Simulation summary

TiPdPtZn (F-43m); DFT (r2SCAN); minimum Pd–Zn interatomic distance: 2.68 Å; minimum Ti–Pt interatomic distance: 2.68 Å
MgMoPt6 (P4/mmm, no. 123); DFT (r2SCAN); minimum Mo–Pt interatomic distance: 2.74 Å; nearest-neighbour spacing d(Pt–Pt): 2.74 Å; minimum Mg–Pt interatomic distance: 2.78 Å